Within optB88-vdW//rev-vdW-DF2, N2H4* → 2 NH2* on F-precovered Ir(211) (12.8 F/nm²) (1.09 nm² cell) (remark: the same calculation in rev-vdW-DF2 missed its lab check on clean surfaces' barriers; the layer rearranges into a higher form than its reference, and a lower one may exist; any barrier to entering the layer is left out) is found to have an energy of the transition state relative to the gas-phase reactant of -2.14 eV.

the reaction Ru(cymene)(chd)* → Ru(cymene)* + chd* on Ru(0001) precovered with 5.7 NH per nm² (1.59 nm² cell, chd: 1,3-cyclohexadiene, cymene: p-cymene) was studied in RPBE//rev-vdW-DF2 (remark: the barrier may be too high, as the path starts above the reactants' lowest state), where its energy of the transition state relative to the gas-phase reactant equals 3.85 eV.

MoO2I2* → MoO2I* + I* on Mo(321) precovered with 10.8 O/nm² (1.11 nm² cell) was studied in RPBE//rev-vdW-DF2 (remark: the layer rearranges into a higher form than its reference, and a lower one may exist), where its energy of the transition state relative to the gas-phase reactant equals -0.76 eV and its energy of the transition state less that on the clean surface, both relative to the gas equals 3.90 eV.

decomposition of AlH3(N(CH3)3)* into AlH2(N(CH3)3)* and H* on Rh(111) with a preadsorbed Cl layer of 6.0 nm⁻² (1.01 nm² cell) was studied in r2SCAN+rVV10//rev-vdW-DF2 (remark: the same calculation in rev-vdW-DF2 missed its lab check on clean surfaces' barriers; the saddle has no imaginary mode on a rigid slab; the saddle is mainly another motion than the bond's breaking; the slab's lower magnetic state isn't used), where its energy of the transition state relative to the gas-phase reactant equals -4.02 eV and its energy of the transition state less that on the clean surface, both relative to the gas equals 0.58 eV.